{"formula": "ZnIn2Se4", "sg": "I-4", "case": "neutral Zn vacancy, under -1% of biaxial strain in the (001) plane, 35-atom cell, from the pure elements", "xc": "r2SCAN", "remark": "doubtful: it includes the strain energy of another functional's geometry", "formation energy E_f [eV]": 3.78}
{"formula": "SnGe3", "sg": "Fmm2", "xc": "PBEsol", "cell volume per atom [Å3/atom]": 27.1}
{"formula": "B2AlN3", "sg": "I-4m2, #119", "case": "(100) facet, d_slab = 6.8 Å", "xc": "PBE0@PBE", "ionization potential [eV]": 6.85}
{"formula": "InGaAsSb", "sg": "R3m", "case": "(11-20) surface, 4.4 Å film", "xc": "PBEsol+D3(BJ)", "electron affinity (EA) [eV]": 3.85}
{"formula": "Bi3SbSe2Te4", "sg": "Cm", "case": "As substituting for Te (next to 3 Bi), 12.5% As", "xc": "r2SCAN", "calculated largest gap near EF [eV]": 0.425, "calculated ε(lowest unoccupied) − ε(highest occupied) [eV]": 0.000}
{"formula": "Pb2F2ClBr", "sg": "P4mm, #99", "xc": "PBE", "calculated largest gap near EF [eV]": 3.020, "calculated ε(lowest unoccupied) − ε(highest occupied) [eV]": 3.020}
{"formula": "VS2", "sg": "P-3m1", "case": "sheet, 1 layer", "xc": "LDA", "remark": "doubtful: it includes the strain energy of another functional's geometry", "E_f [eV atom⁻¹]": -1.01}
{"formula": "LiNbO3-type LiTaO3", "case": "(11-20) facet, d_slab = 5.1 Å", "xc": "PW91", "calculated band gap [eV]": 3.79, "measured": "bulk LiTaO3 (R3c): band gap = 4.7 eV"}